Simulation summary

- Pt3Co in #221, Pt 4f photoelectron line, reference: platinum, in space group 225: r2SCAN binding energy shift 0.37 eV, initial state part of the shift 0.09 eV
- A15 IrTi3, Ti 2p photoelectron line, reference: titanium, in space group 194: r2SCAN binding energy shift -0.25 eV, screening part of the shift 0.26 eV
- B19 PtTi, Ti 2p photoelectron line, reference: titanium, in space group 194: r2SCAN binding energy shift 0.15 eV, screening part of the shift -0.35 eV